First-principles data

Q: What does r2SCAN meta-GGA give for S at the Σ3(112)[1-10] symmetric tilt GB in fcc Ir (solute coverage of 1.38 nm⁻²) (remark: this method missed its lab check)?
A: The segregation energy from its most stable site in bulk Ir (negative if bound) (most stable site) is -1.17 eV.